Computed values

Crystal; Case; Functional; Remark; Result
amorphous Al₂O₃ with a surface OH density of 7.2 nm⁻²; I atom (bonded to Hf, and to Al of the surface) of intact adsorbed HfI4, coverage 0.90 per nm²; r2SCAN+rVV10; "one small patch, and a learned potential made the glass; the surface is metastable, as it has a lower form; a bond of the surface opens"; "bond length I-Hf 2.92 Å; bond length I-Al (to the surface) 2.81 Å; height above the adsorbate-free surface's top heavy atom 0.7 Å"
O-covered Ir(111) (0.25 ML, fcc sites, 2×2); "I atom (bonded to Hf, and to 2 Ir of the surface; one of 2 alike) of intact adsorbed HfI4, coverage 0.98 per nm²"; r2SCAN+rVV10; "partly dissociated, with a bond stretched by over 18%; at best metastable, as a reacted form is lower; a bond of the surface opens"; "bond length I-Hf 2.97 Å; shortest bond length I-Ir (to the surface) 2.80 Å; longest bond length I-Ir (to the surface) 2.83 Å; height above the adsorbate-free surface's top heavy atom 1.4 Å"